compound, symmetry, system, functional, remark, result
IrAg2Cu3, P2/m, -, r2SCAN+rVV10, -, density of states within about 0.2 eV of the Fermi energy 0.560 states/eV per atom
GeTe2, Pbcn, applied [100]–[001] shear of +6.75%, vdW-DF3-opt2, without LO-TO splitting, highest-frequency Γ mode without LO–TO splitting 148 1/cm
Bi2Sn2O7, C2/m, external pressure of 12 GPa, DFT-PBEsol, -, lowest zone-center optical phonon frequency (negative if imaginary) 51.68 1/cm; average electronic part of the relative permittivity 6.130; directionally averaged long-wavelength refractive index 2.476
IrPt2Ag, Pmmm, -, DFT (r2SCAN), -, bulk modulus K 233 GPa
CuF3, C2/m, "biaxial ε∥ = -1.6%, (001) plane", rVV10, -, net magnetic moment μ 0.5 μB per atom
In2GaAs3, I-4m2, -, hybrid DFT (HSE06), -, calculated energy gap 0.5 eV
CsK2ScP2O8, P-3m1, uniaxial strain ε = -1.2% along [11-20], DFT (r2SCAN), without LO-TO splitting, highest-frequency Γ mode without LO–TO splitting 1160 1/cm
Sr4As2ClBr, P2/m, -, HISS, -, calculated min. direct gap 2.244 eV
BeO, P4_2/mnm, -, PBEsol on HSE06 bands with spin–orbit coupling, -, "300 K electron mobility averaged over x, y and z 428.6 cm²/Vs; basal-plane electron mobility at 300 K 402.5 cm²/Vs; c-axis electron mobility at 300 K 480.7 cm²/Vs; electron mobility along the stress direction at 300 K 480.7 cm²/Vs; average μe perpendicular to the stress direction at T = 300 K 402.5 cm²/Vs"
LaHTeSe, Pm, -, M08-SO, -, calculated min. direct gap 4.184 eV
TaNb2MoP4, Pmm2, -, hybrid DFT (HSE06), -, enthalpy of formation -1.0 eV per atom
Ba2CaO3, C2/c, applied [001]–[010] shear of +3.6%, hybrid DFT (HSE06), -, calculated energy gap 4.5 eV
BaSrAuP, F-43m, -, DFT-PBEsol, -, direction-averaged hole mass mh (harmonic mean) 0.233 mₑ; arithmetic mean of the Voigt and Reuss shear moduli 26.00 GPa; E_Hill 65.87 GPa; elastic stiffness constant C11 94.63 GPa; elastic stiffness constant C12 23.30 GPa
NaHg2AlS4, I-42m, -, DFT-PBEsol, -, lowest zone-center optical phonon frequency (negative if imaginary) 20.60 1/cm
MoNbNi, Ima2, -, DFT (r2SCAN), -, λe-ph 0.715; conduction-electron mean free path at 300 K 2.187 nm
Sr5In, R32, -, DFT-PBEsol, -, isotropically averaged Drude plasma energy 1.827 eV; Drude plasma frequency for light polarized in the basal plane 1.658 eV; Drude plasma energy ħω_p along the c axis 2.125 eV; orientationally averaged ρλ figure of merit 28.75 10⁻¹⁶ Ω m²; ρλ figure of merit for basal-plane transport 36.27 10⁻¹⁶ Ω m²; ρλ figure of merit for c-axis transport 20.32 10⁻¹⁶ Ω m²
MgHgS2, R-3m, -, DFT (LDA), -, conduction-band effective mass 0.22 mₑ
Ga2IBr, C2/m, -, DFT (LDA), doubtful: it includes the strain energy of another functional's geometry, enthalpy of formation -0.6 eV per atom
CsRb3Na4Se2Te2, I4mm, -, DFT (r2SCAN), -, static dielectric constant 8
Na2Pt2P2SO7, Cm, -, DFT (r2SCAN), doubtful: the cell and its end members may not have kept one structure, mixing enthalpy with respect to I4/mcm NaPtPS4 and I4/mcm NaPtPO4 16.93 meV per atom
MgAg2Zn3, P6/mmm, fixed MgPd2Zn3 cell, OFR2, -, calculated energy gap 0.0 eV
CsBe4P2As, P4/mmm, -, DFT (r2SCAN), -, conduction-band effective mass 0.36 mₑ
Gd2Ni2Si5Ge, Amm2, -, PET-OMat-S (machine-learned potential), -, bulk modulus K 105 GPa
TaIrGe, F-43m, +1% biaxial strain in the (110) plane, DFT-PBEsol, -, lowest zone-center optical phonon frequency (negative if imaginary) 174.6 1/cm; average electronic part of the relative permittivity 18.55; directionally averaged long-wavelength refractive index 4.307
PbCdSnS3, P3m1, -, vdW-DF2, -, enthalpy of formation -0.6 eV per atom
LaIr2B2N, I4/mmm, -, hybrid DFT (HSE06), -, elastic stiffness constant C33 378.0 GPa; elastic stiffness constant C44 96.45 GPa; ν_VRH 0.313; vL (polycrystal) 5.641 km s⁻¹; transverse elastic wave velocity in the polycrystal 2.941 km s⁻¹; θD^el 420.6 K
Lu2AuZn, Pm, -, MACE-MPA-0 (machine-learned potential), -, arithmetic mean of the Voigt and Reuss shear moduli 15.26 GPa; E_Hill 42.67 GPa; ν_VRH 0.398; vL (polycrystal) 2.812 km s⁻¹; transverse elastic wave velocity in the polycrystal 1.159 km s⁻¹; θD^el 138.6 K
CsTaOI3Br, P1, -, r2SCAN+D3(BJ), -, static dielectric constant 8
TlBiSe2, R3m, -, hybrid DFT (HSE06), without LO-TO splitting, highest-frequency Γ mode without LO–TO splitting 154 1/cm
Cd2ZnO3, Cc, -, DFT-PBEsol, -, bulk modulus K 117 GPa
Mg2CdSnS4, R3m, -, DFT-PBEsol, -, V/N 20 A^3/atom
InGaAl2P2Sb2, P2, -, PBEsol+D3(BJ)+SOC, -, arithmetic mean of the Voigt and Reuss shear moduli 32.60 GPa; E_Hill 84.19 GPa; maximum zone-centre vibrational frequency of the computational cell 394.7 1/cm; mixing enthalpy with respect to P2221 InAlPSb and P2221 GaAlPSb 5.422 meV per atom; ν_VRH 0.291; empirically estimated Vickers hardness 4.922 GPa